Simulation summary

one-shot HSE06 on r²SCAN+rVV10 orbitals and geometries predicts that a freestanding (10-10)-oriented film of wurtzite ZnO (P63mc, 6 cation layers thick) (2×1 cell, bare, doped with 1 Ca for Zn per 34 Å² cell, dopants in the outermost cation layer) (remark: not checked against measurements) has a solution energy (taking up rock-salt CaO and giving off wurtzite ZnO) of 0.126 eV per Ca.